Simulation summary

According to r²SCAN, Y2Ru2Sn2C in C2/m has a density of states at the Fermi level of 0.52 per eV per atom.